Calculated properties

formula, system, functional, remark, result
"Ru (10-10), bare", "reaction SiMe3(NMe2) → SiMe3* + NMe2* (SiMe3(NMe2) = (dimethylamino)trimethylsilane), 0.92 nm² cell", r2SCAN+rVV10, not checked against measurements; r2SCAN+rVV10's magnetism here may be an artefact, energy of the adsorbed products relative to the separated reactants -2.11 eV
dissociation of adsorbed MoF5 into adsorbed MoF4 and F on B-precovered Mo(110) (23.2 B atoms per nm²), 1.12 nm² cell, r2SCAN+rVV10//rev-vdW-DF2, this method puts whole depositions too far uphill; a ligand has nearly left the adsorbed molecule; an adsorbed state may be short-lived, ΔrE for separately adsorbed species -1.37 eV